Computed values

DFT (PBEsol) predicts that a sheet of BiSeBr (remark: doubtful) has an E_vac − E_CBM of 4.92 eV.
AM05 gives As substituting for P in a sheet of RhPCl2 (1 in 9) (remark: doubtful) an E_vac − E_CBM of 4.97 eV.